First-principles data

| compound | case | method | remark | result |
|---|---|---|---|---|
| Ga-Zn-O in the amorphous phase (Ga:Zn at. ratio 1:2) | Zn atom (neighbours O at 1.91, 1.98 and 2.11 Å; nearest metal Ga at 3.05 Å; 2.01 Å from the defect) at an O vacancy (charge +1; the missing O was bonded to 1 Ga and 2 Zn; nearest metals Ga at 1.7 Å, Zn at 2.0 Å, Zn at 2.3 Å, Ga at 3.2 Å and Ga at 3.5 Å) | DFT-r2SCAN | a learned potential made the glass; this form is never the stable one in HSE06 | Ns↑ − Ns↓ in the atom's PAW sphere 0.027 electrons; np↑ − np↓ within the atomic PAW sphere 0.027 electrons; d-orbital spin population in the atom's PAW sphere 0.009 electrons |
| amorphous InGaZnO4 cooled from the melt at 3 K/ps | In atom (bonded to 5 O; to 6 O without the defect; 2.51 Å from the defect) at interstitial H (charge -1; as a hydroxyl; nearest metals Ga at 2.2 Å, In at 2.5 Å, Zn at 2.6 Å, Ga at 2.7 Å and Ga at 2.8 Å) | HSE06 on r2SCAN geometries | such values missed their lab check, which had only other elements; a learned potential made the glass; it may ionize in a larger cell; metals trap two of the electrons, and in HSE06 such forms are almost never as stable as charge +1; includes a lasting rearrangement of the glass | nuclear quadrupole interaction constant C_Q(¹¹⁵In) 259 MHz |